Simulation summary

According to HSE06 hybrid DFT, a neutral Ni-on-Si antisite (site 7 of 8) in Ti6PtNiSi8 (space group Pm) (32-atom cell, from the pure elements) (remark: doubtful: it includes the strain energy of another functional's geometry) has a formation enthalpy of -0.1 eV.
At the DFT (PBEsol) level, orthorhombic InSb$_{2}$Zr (space group Amm2) shows a shear sound speed (polycrystalline) of 2.297 km/s and a Debye temperature derived from elastic moduli of 263.7 K.
At the r2SCAN meta-GGA level, the (100) facet of tetragonal PtZn$_{3}$ (space group I4/mmm) (d$_{slab}$ = 9.5 Å) (remark: doubtful) shows an average DOS within approximately ±0.2 eV of the Fermi level of 0.236 states/eV per atom.
According to HSE06 hybrid DFT, a neutral Sr monovacancy (next to 3 Ag and 2 Pd) in orthorhombic Ag$_{2}$Pd$_{2}$Sr$_{7}$ (space group Imm2) (33-atom cell, μ$_{i}$ = μ$_{i}$(pure element)) (remark: doubtful: it includes the strain energy of another functional's geometry) has a formation enthalpy of 1.1 eV.
According to DFT-LDA, a Li dopant on an Al site in CaF2-type platinum dialuminide (1 of 16 replaced) (remark: doubtful: it includes the strain energy of another functional's geometry) has a substitutional energy of 0.9 eV.
According to HSE06 hybrid DFT, Cd substituting for Pd in CaPd4Sn2 (space group I4/mcm) (1 in 16) has an average DOS within approximately ±0.4 eV of the Fermi level of 0.329 states/eV per atom.
According to r2SCAN meta-GGA, a neutral Ge vacancy (site 1 of 4) in Ge2Si5 (space group Cm) (42-atom cell, Si-rich) has a formation enthalpy of 3.2 eV.
At the HSE06 hybrid DFT level, a Ru dopant on a Ta site (site 1 of 3) in trigonal C$_{2}$N$_{3}$Nb$_{2}$Ta$_{3}$ (space group P3m1) (1 of 12 replaced) shows a substitutional energy of 1.0 eV.